First-principles data

PBEsol gives BaMgSbH in P4/nmm a theoretical E_gap of 0.63 eV.

PBEsol gives CsRbNaYCl6 in F-43m, No. 216 (-2.4% biaxial strain in the (001) plane, other dimensions held) an electron band mass of 1.23 m₀.

PBEsol gives Mg2Be3S4Se in Imm2, No. 44 a reciprocal of the direction-averaged inverse hole effective mass of 0.733 m₀.

r²SCAN predicts that stannite Cu2CdGeSe4 (+2% biaxial strain in the (001) plane) has a lattice strain Δd/d0 of the (001) planes of -2.696 %.

PBEsol predicts that Zr2Ti2Zn in Cmmm, No. 65 has a bulk elastic modulus of 106 GPa.

SevenNet-l3i5 (machine-learned potential) gives CoPtCu5 in R3m (-1.2% biaxial strain in the (0001) plane) an E_strained − E_unstrained of 3.826 meV atom⁻¹ and an average in-plane stress (tensile positive) of -4.127 GPa.

HSE06 gives MnFeNi4Ga2 in P4/mmm, No. 123 a net spin moment of 1.13 μB/atom.

PET-MAD-S 1.6 (machine-learned potential) gives WPSe5 in C2/c, No. 15 a lowest zone-center optical phonon frequency (negative if imaginary) of 51.49 cm-1.